crystal & symmetry & system & experiment & functional & calculated band gap [eV] \\
\hline
purple plague (AuAl2) & Fm-3m & +1.2% biaxial strain in the (001) plane & unstrained AuAl2 (Fm-3m): band gap = 0 eV (a metal, no gap) & hybrid DFT (HSE06) & 0.0 \\